## ordered Sn0.5Ge0.25Si0.25, (010) thin film, about 8 Å thick (on the ordered crystal's own axes), with C for the outermost Ge
LDA results
theoretical VBM–CBM gap: 0.0 eV